{"formula": "the reaction C2H6* → 2 CH3* on Al/Ru-terminated RuAl(110)", "xc": "r2SCAN+rVV10//rev-vdW-DF2", "remark": "not checked against measurements; the slab's lower magnetic state isn't used", "ΔE_rxn (species adsorbed separately) [eV]": 0.00}
{"formula": "amorphous InGaZnO_x (In/Ga/Zn molar ratio 3/2/1)", "case": "O atom (bonded to 4 In; 2.96 Å from the defect) at interstitial H (charge -1; as H on metal; nearest metals Ga at 1.6 Å, In at 2.3 Å, Zn at 2.7 Å, In at 2.8 Å and In at 3.3 Å)", "xc": "r2SCAN meta-GGA", "remark": "such values missed their lab check; a learned potential made the glass; usually not the lowest form at this charge", "C_Q(¹⁷O) [MHz]": -1.44, "EFG asymmetry parameter η": 0.39}
{"formula": "clean Ru(0001)", "case": "band of the C-C stretch of CH3 bonded to C (the lower in wavenumber of 2 such; one mode per cell) at the reacting site after the step AlMe2(OiPr) → AlMe(OiPr)* + Me*, cell covering 1.0 square nanometres", "xc": "r2SCAN+rVV10", "remark": "such values missed their lab check in r2SCAN+rVV10; the product may have lower forms", "harmonic frequency [1/cm]": 842, "harmonic frequency with H replaced by D [1/cm]": 722}
{"formula": "amorphous InGaZnO_x (In/Ga/Zn molar ratio 10/1/1)", "case": "H atom (neighbours In at 1.76 Å (which has 4 O); nearest O at 2.79 and 2.87 Å) at interstitial H (charge -1; as H on metal; nearest metals In at 1.8 Å, In at 2.8 Å, Zn at 2.9 Å, Ga at 3.2 Å and In at 3.2 Å)", "xc": "LAK on r2SCAN geometries", "remark": "such values missed their lab check, which had only other elements; a learned potential made the glass; usually not the lowest form at this charge; includes a lasting rearrangement of the glass", "²H C_Q [MHz]": 0.054, "EFG asymmetry parameter η": 0.06}
{"formula": "interstitial Ca in amorphous Al₃O₃N", "case": "EF at midgap", "xc": "DD-PBE0 on r2SCAN geometries", "remark": "not checked against measurements; a learned potential made the glass", "charge state with the lowest formation energy [e]": 2}
{"formula": "amorphous oxide of In and Zn in the atomic ratio 1:3", "case": "O atom (bonded to 4 Zn; 3.91 Å from the defect) at an O vacancy (charge 0; the missing O was bonded to 4 Zn; nearest metals Zn at 1.6 Å, Zn at 1.8 Å, Zn at 1.9 Å, Zn at 2.1 Å and Zn at 3.5 Å)", "xc": "LAK on r2SCAN geometries", "remark": "such values missed their lab check; a learned potential made the glass", "C_Q(¹⁷O) [MHz]": -1.77}
{"formula": "wurtzite aluminium nitride", "case": "complex of substitutional titanium on the aluminum site and substitutional oxygen on the nitrogen site, charge +1, spin 1/2, about Cs symmetry, nucleus: O with 3 Al at 1.90 to 1.93 Å and 1 Ti at 2.10 Å, part of the defect, 2.1 Å from the atom with the most spin", "xc": "r2SCAN on HSE06 geometries", "remark": "in a test radical the isotropic part was over 25% off the all-electron value", "¹⁷O isotropic hyperfine coupling constant [MHz]": -4.74, "electron–nuclear dipolar coupling constant T for ¹⁷O (A∥ = A_iso + 2T) [MHz]": -3.47}
{"formula": "an extra Mg atom in borophosphosilicate glass with three B and two P to 14 Si", "case": "Fermi level at mid-gap", "xc": "PBEsol on r2SCAN geometries", "remark": "not checked against measurements; the glass is a bond-switching model; no lower charge was tried", "charge state with the lowest formation energy [e]": 0.00}
{"formula": "amorphous InGaZnO_x (In/Ga/Zn molar ratio 2/1/3)", "case": "O atom (bonded to 2 Ga and 1 Zn; 3.57 Å from the defect) at interstitial H (charge -1; as a hydroxyl; nearest metals Zn at 2.4 Å, Ga at 2.5 Å, Ga at 2.5 Å, Ga at 2.6 Å and Zn at 3.3 Å)", "xc": "LAK on r2SCAN geometries", "remark": "such values missed their lab check; a learned potential made the glass; metals trap two of the electrons, and in HSE06 such forms are almost never as stable as charge +1; includes a lasting rearrangement of the glass", "C_Q(¹⁷O) [MHz]": 4.21}
{"formula": "reaction IrCp(CO)2* → Ir(cyclo[CCHCHCHCH])(CO)2* + H* on Ir(111) precovered with 5.6 NH per nm²", "case": "1.61 nm² of surface per periodic cell", "xc": "harmonic transition-state theory on optB88-vdW//rev-vdW-DF2", "remark": "the same calculation in rev-vdW-DF2 missed its lab check on clean surfaces' barriers; the layer rearranges into a lower form than its reference; the layer has a lower arrangement that the search missed; counts from the reactant's rearranged layer; the top may be too high, as its layer is in a higher form than the reactant's; the search may have missed a lower arrangement of the layer; may be too fast, as any rise to the separated fragments isn't counted", "log10(k1/s⁻¹), forward step, T = 200 °C": -1.1, "log10(k1/s⁻¹), forward step, T = 300 °C": 1.3, "log10(k1/s⁻¹), forward step, T = 400 °C": 3.0}
{"formula": "monoclinic ZrO2", "sg": "P21/c", "case": "Ge on Zr's site next to Si on Zr's site, charge +1, spin 1/2, about C1 symmetry, nucleus: Si with 4 O at 1.64 to 1.68 Å, part of the defect, 2.84 Å from the atom with the most spin", "xc": "HSE06 hybrid DFT", "atomic spin population (Voronoi partitioning) [electrons]": -0.005, "s-projected spin magnetization within the atom's PAW sphere [electrons]": -0.002, "p-orbital spin population in the atom's PAW sphere [electrons]": -0.004, "atomic d spin population ρd (PAW sphere) [electrons]": 0.001}
{"formula": "beta-carborundum", "case": "substitutional gold on the silicon site, 3C polytype, charge -1, spin 1, about C3v symmetry, nucleus: C with 4 Si at 1.87 to 1.89 Å, 4.82 Å from the atom with the most spin, mean of 3 alike", "xc": "PBEsol on HSE06 geometries", "remark": "the ground state is unsure", "¹³C isotropic hyperfine parameter a_iso [MHz]": 2.09, "anisotropic ¹³C HFC A_aniso (A∥ = A_iso + 2A_aniso) [MHz]": 1.23, "atomic spin population (Voronoi partitioning) [electrons]": 0.021}
{"formula": "perovskite BaTiO3 with 2 Sr for Ba and 2 Zr for Ti in 8 formula units", "case": "one quasi-random cell, stress-free, space group Cm", "xc": "DD-PBE0 on r2SCAN+rVV10 geometries", "remark": "not checked against measurements", "theoretical electronic band gap [eV]": 4.1}
{"formula": "ordered AlSb₀.₇₅As₀.₂₅", "sg": "P4̄3m, cubic", "case": "interstitial cobalt atom, ordered phase of the alloy", "xc": "HSE06 hybrid DFT", "remark": "a lower state may be missing; spin-orbit coupling matters here, and is left out; a less sure level; less sure for a partly filled d or f shell; this method missed its lab check", "(0/+1) thermodynamic transition level above the valence band edge [eV]": 1.36, "(0/+1) thermodynamic transition level below the conduction band edge [eV]": 0.06}
{"formula": "the aqueous cleavage of the Sn-O bond of Sn(OH)3-OIn(OH)2(H2O) (a cluster model of an oxide of In, Ga, Zn or Sn, such as IGZO or ITO) by HF2⁻", "case": "3 further explicit waters, etchant at 1 mol/L, a path on which the metal first binds the new group", "xc": "ωB97M-V/SMD//B3LYP-D4", "remark": "this method missed its lab check; the metal has fewer neighbors than in many solids, so may react far more easily than its film; the metal may hold too few waters; ωB97M-V's barriers on metals are below measured ones; forms with a further bridge, which can be much lower, were left out", "implicit solvation contribution to the free energy barrier at 25 °C [kJ mol⁻¹]": 35.4, "zero-point correction to the Gibbs free energy barrier at 25 °C [kJ mol⁻¹]": 3.6, "thermal enthalpy component of the free energy barrier at 25 °C [kJ mol⁻¹]": -2.7, "−TΔS‡ at 25 °C [kJ mol⁻¹]": 4.7}
{"formula": "α-cristobalite SiO2(101) with 4.9 single silanols per nm²", "case": "etch step (*CH2)Si(CH3)3 + H2O(g) → *CH3 + Si(CH3)3(OH)(g) (H2O breaking the last Si-C back bond), 1.63 nm² cell", "xc": "transition-state theory on RPBE//r2SCAN+rVV10", "remark": "r2SCAN+rVV10 missed its lab check on barriers", "log10(r/s⁻¹) for barrier crossing per vacant site from the gas at 1 Torr and 25 °C": -32.7, "log10(r/s⁻¹) for barrier crossing per vacant site from the gas at 1 Torr and 250 °C": -18.3, "log10(r/s⁻¹) for barrier crossing per vacant site from the gas at 1 Torr and 600 °C": -10.6, "base-10 logarithm of the first-order rate constant in s⁻¹ for reaction of the adsorbed reactant at 25 °C": -24.9, "base-10 logarithm of the first-order rate constant in s⁻¹ for reaction of the adsorbed reactant at 250 °C": -9.3}